First-principles data

crystal & symmetry & system & expt. & functional & remark & result \\
\hline
FeHf$_{4}$P & P4/mcc & point defect As$_{\mathrm{P}}$, 1/4 substitution & - & revTPSS & doubtful: it includes the strain energy of another functional's geometry & substitution energy 0.5 eV \\
HfPt$_{2}$S$_{3}$Se$_{3}$ & P3m1 & neutral point defect V$_{\mathrm{Se}}$ (site 1 of 3), 36-atom supercell, referenced to the pure elements & - & PET-MAD-S 1.6 (machine-learned potential) & doubtful: it includes the strain energy of another functional's geometry & E$_{f}$ 2.4 eV \\
chalcopyrite copper aluminum sulfide & - & point defect Ag$_{\mathrm{Al}}$, 1/10 substitution & undoped CuAlS2 (I-42d): band gap 3.4 eV & HSE06 & - & theoretical width of the largest electronic gap close to E$_{F}$ 2.857 eV; theoretical occupied-unoccupied gap 0.000 eV \\
Ag$_{2}$O$_{4}$SiZn & Pc & point defect Hg$_{\mathrm{Zn}}$, 1/4 substitution & - & MS0 & doubtful: it includes the strain energy of another functional's geometry & substitution energy 3.0 eV \\